First-principles data

When Pd7Ag (space group Fm-3m) is calculated with HSE12s (remark: without LO-TO splitting), the maximum zone-center phonon frequency (no LO-TO splitting) is 223 cm-1.
We ran r²SCAN on tetragonal AgHg2ScSe4 (space group I-42m, no. 121) (remark: without LO-TO splitting) and found that its maximum zone-center phonon frequency (no LO-TO splitting) is 265 cm-1.